Computed values

Within PBEsol, Al on Rh's site at the 1/2⟨110⟩ edge dislocation in Rh (Fm-3m) (Burgers vector b = 1/2⟨110⟩, ξ = ⟨112⟩, glide on (111), linear defect density of 1 per 9.3 Å) is found to have a distance from Al to its nearest atom (at the core) of 2.49 Å, a Löwdin charge of Al (at the core) of -0.45 e, a distance of its best site from the core's centre of 2.9 Å and an excess Voronoi volume of its best site in the clean core of -2.1 %.

Interstitial Al at the Frank partial of interstitial type in Si (Fd-3m) (Burgers vector 1/3⟨111⟩, line along ⟨110⟩, fault plane (111), core structure: 5/7 ring, with every atom fourfold, one defect per 15.4 Å of line) was studied in r2SCAN, where its distance from Al to its nearest atom (at the core, charge -1) equals 2.51 Å, its Löwdin charge of Al (at the core, charge -1) equals 0.04 e, its distance of its best site from the core's centre (charge -1) equals 3.5 Å and its excess Voronoi volume of its best site in the clean core (charge -1) equals 6.0 %.

Within r2SCAN, an additional aluminum atom in the amorphous SnO2 matrix (q = +3, average of the lowest-energy sites of the cells) (remark: this method missed its lab check; a learned potential made the glass) is found to have a distance from Al to its nearest atom of 1.80 Å.